Task: estimate the PBEsol result for tetragonal ordered Al0.75Ga0.25Te in No. 97.
Answer: length of lattice vector a 7.986 Å, lattice parameter c 6.577 Å, density 5.235 g/cc, mean distance to the closest neighbouring atom 2.805 Å, shortest Al–neighbor distance in the first coordination shell 2.644 Å and longest center-to-vertex distance in the Al coordination polyhedron 3.353 Å

Experiment gives unstrained ZnS (phase not stated) an electron mass of 0.28 m_e (300 K).
Task: estimate the LDA result for 4H-ZnS (biaxial ε∥ = +1.6%, (10-10) plane).
Answer: average electron effective mass 0.17 m_e

Q: What does PBE give for trigonal ordered Sn0.25Si0.25Ge0.5 in No. 156 (biaxial ε∥ = +1%, (0001) plane)?
A: The length of lattice vector a is 4.200 Å, the lattice parameter c is 6.874 Å, the density is 4.618 g/cc, the mean distance to the closest neighbouring atom is 2.543 Å, the shortest Si–neighbor distance in the first coordination shell is 2.535 Å and the longest center-to-vertex distance in the Si coordination polyhedron is 2.636 Å.

Task: estimate the PBEsol+D3(BJ) result for zinc-blende InAs (biaxial ε∥ = +1.2%, (111) plane).
Answer: softest optical mode frequency at q = 0 (negative if unstable) 219.6 cm^-1